Calculations on an O vacancy (charge +1; spin moment 1 μB; 2.7 Å into the amorphous HfO2 from the SiO2/HfO2 interface nearest the channel's upper face; nearest its centre are Hf at 2.1 Å, Hf at 2.2 Å and O at 2.2 Å) in a stack of Si(001)/SiO2/HfO2 stack with PBEsol on HSE06 geometries (remark: atoms' shifts narrowly missed their lab check; one small model of the interface) yield an initial-state O 1s core-electron binding energy shift (ΔCEBE) induced by the defect on one atom lying 3.4 Å from its centre, the lower in value of 2 classes at that radius of 0.05 eV, a change in O 1s binding energy on introducing the defect (initial-state model, single atom, higher in value of 2 kinds of site 3.4 Å from the defect centre) of 0.32 eV, an initial-state shift in the 4f binding energy of one hafnium atom caused by the defect centered 3.5 Å away of 0.15 eV, an initial-state shift in the 1s binding energy of one oxygen atom caused by the defect centered 3.6 Å away of 0.14 eV and an initial-state shift in the 1s binding energy of one oxygen atom caused by the defect centered 3.7 Å away of 0.16 eV.
Calculations on an O atom (bonded to 3 In; 2.49 Å from the defect) at an O vacancy (charge +2; the missing O was bonded to 4 In; nearest metals In at 2.3 Å, In at 2.5 Å, In at 2.6 Å, Zn at 3.2 Å and In at 3.4 Å) in non-crystalline In–Ga–Zn oxide with [In]:[Ga]:[Zn] = 4:2:3 with LAK on r²SCAN geometries (remark: such values missed their lab check; a learned potential made the glass) yield an electric quadrupole coupling constant C_Q of the O-17 nucleus of 3.81 MHz.